Simulation summary

At the PBE level, a (110)-oriented TiNbSi$_4$ surface (No. 22) (film thickness 6.2 Å) (remark: doubtful: it includes the strain energy of another functional's geometry) shows a surface energy γ of 2.40 J m-2.

According to PET-MAD-S 1.6 (machine-learned potential), In$_5$GaAsP$_2$Sb$_3$ (No. 6) has a formation enthalpy of -0.25 eV per atom.

According to HSE06@PBE, GaAl2InO6 (R3) has a computed energy band gap of 4.90 eV.

At the PBEsol level, GaBAl$_6$N$_8$ (No. 216) shows a formation enthalpy of -1.23 eV per atom.

In experiments on InGaO3 (β-Ga2O3 type, C2/m), the band gap is 3.3 eV (approximate). According to PBE0@PBE, InGaO$_3$ (No. 161) has a computed largest energy gap near the Fermi level of 4.022 eV and a computed electronic gap between occupied and empty levels of 4.022 eV.

According to r2SCAN, Nb (Im-3m) has a near-Fermi-level density of states (DOS, window half-width ≈ 0.2 eV) of 1.462 states/eV per atom and an average electron speed at the Fermi level of 5.814 10⁵ m/s.

At the LDA level, a (10$\bar{1}$0)-oriented PbSnS$_2$ surface (No. 166) (film thickness 8.3 Å) (remark: doubtful: it includes the strain energy of another functional's geometry) shows a surface energy γ of 0.52 J m-2.

According to LDA, a (001)-oriented scheelite-type SrWO$_4$ surface (film thickness 11.8 Å) has an ionization potential (IP) of 7.16 eV.